Formula; Symmetry; Case; Theory; Workfunction [eV]; lab value
CaPdPtGe2(100); P4/nmm; d_slab = 8.6 Å; HSE; 4.11; -
Pd2In(010); Pnma; d_slab = 10.4 Å; LDA; 4.88; -
BaGa2Ge2(100); Cmcm; d_slab = 8.8 Å; HSE; 3.19; -
MgHfNiZn(110); F-43m; d_slab = 11.1 Å; GGA-PBEsol; 4.12; -
CoAuSn4(11-20); R-3m; d_slab = 13.4 Å; HSE; 4.40; -
Hf2TaSi2(100); P4/mbm; d_slab = 13.6 Å; r2SCAN+rVV10; 4.06; -
Cu2Sb2Se5; C2/m; ultrathin sheet, layer count 2; vdW-DF2; 5.88; -
SbAs2Se6(110); C2/c; d_slab = 15.8 Å; HSEsol; 5.08; -
Ta2Mo3(110); P4/mmm; d_slab = 9.0 Å; r²SCAN; 4.58; -
Pd4P(110); I41/a; d_slab = 7.2 Å; GGA-PBEsol; 4.86; -
Hf2Zr3N4; P-3m1; (10-10) surface, 11.1 Å film; GGA-PBEsol; 3.68; -
SrZn2Al5(010); Immm; d_slab = 14.6 Å; GGA-PBEsol; 4.01; -
VPd2Zn(110); P4/mmm; d_slab = 3.9 Å; r²SCAN; 4.54; -
HgGeSe(110); Pmn21; d_slab = 16.6 Å; GGA-PBEsol; 4.57; -
Ru3Rh2CoAl6(001); Immm; d_slab = 18.8 Å; HSE; 4.73; -
MgY2Ga2(100); P4/mbm; d_slab = 3.7 Å; HISS+SOC; 3.03; -
MgZnIn; -; (11-20)-oriented slab, ≈9 Å thick, In → Tl substitution at the outermost In sites; GGA-PBEsol; 4.06; -
Ca5Mg(11-20); P-6m2; d_slab = 3.8 Å; HSE; 2.80; -
PdCu3; -; (100)-oriented slab, ~7 Å thick; HSE; 4.59; -
TaNb3C2N2(11-20); P-6m2; d_slab = 4.5 Å; mBEEF; 4.02; -
Zr8Au; I4/mmm; (101) surface, 11.6 Å film; r2SCAN+SOC; 3.49; -
CaZnPb; -; (10-10)-oriented slab, ≈12 Å thick, Zn → Hg substitution at the outermost Zn sites; HSE; 4.27; -
Ag3BiTe4(010); Pmn21; d_slab = 15.5 Å; HSE; 5.22; -
Ba2PtSi(11-20); R3m; d_slab = 4.3 Å; r2SCAN+SOC; 2.44; -
IrIn2; -; (110)-oriented slab, ≈9 Å thick, In → Zn substitution at the outermost In sites; GGA-PBEsol; 4.61; -
Pd2Sn; Pnma; (010) surface, 4.3 Å film; r²SCAN; 4.72; -
LaYPt2(010); Amm2; d_slab = 11.5 Å; MS-B86bl; 3.01; -
Sm2O3; P-3m1; (0001) surface, 5.8 Å film; r²SCAN; 4.80; Sm2O3 (phase not stated): work function = 2.8 eV (thermionic)
TiIrZnGa(110); F-43m; d_slab = 8.6 Å; HISS+SOC; 4.63; -
Zr2TiC2(010); C2/m; d_slab = 4.7 Å; LDA; 3.29; -
CrPtNi3; C2/m; (100) surface, 12.7 Å film; HSE; 4.41; -
Bi5Se8(001); F-43m; d_slab = 11.9 Å; HISS; 5.54; -